hexagonal Laves phase Be2Mo: calculated and measured properties

Lattice constant a
- calculated, DFT (PBEsol): 4.422 Å
- calculated, DFT (r2SCAN): 4.439 Å
- experiment: 4.433 Å (MgZn2 type)
- experiment: 4.43 Å (MgZn2 type (C14))
- experiment: 4.44 Å (C14)

Lattice constant c
- calculated, DFT (PBEsol): 7.262 Å
- calculated, DFT (r2SCAN): 7.285 Å
- experiment: 7.29 Å (C14)

Density
- calculated, DFT (PBEsol): 6.19 g/cm³
- calculated, DFT (r2SCAN): 6.09 g/cm³
- calculated, r²SCAN+rVV10: 6.11 g/cm³
- experiment: 6.058 g/cm³ (X-ray density)